Q: What does r2SCAN meta-GGA give for an O atom (bonded to 2 In and 2 Zn at 1.98 to 2.13 Å) in low-density a-InGaZnO4 (ρ = 4.75 g/cm³) (undefected host, quenched structure no. 5) (remark: such values missed their lab check; a learned potential made the glass)?
A: The electric quadrupole coupling constant C_Q of the O-17 nucleus is -2.54 MHz and the quadrupole asymmetry parameter η is 0.77.